{"compound": "clean (111) surface of iridium", "system": "surface Ir atom (bonded to 9 Ir, and to Cl of the adsorbate; level with the adsorbate-free surface's top heavy atom; one of 4 alike) beside reacted SiCl4 (split into Cl3Si (on Ir) and Cl (on Ir)), adsorbed at a surface density of 0.98 × 10¹⁴ per cm²", "method": "PBEsol ΔSCF on r2SCAN+rVV10 geometries", "remark": "its lab check passed, but had no case like this; other products may be lower", "Ir 4f7/2 core-electron binding energy (CEBE) from EF on a scale anchored to one measured line [eV]": 60.47, "Ir 4f7/2 relative binding energy (substrate line set to zero) [eV]": -0.34}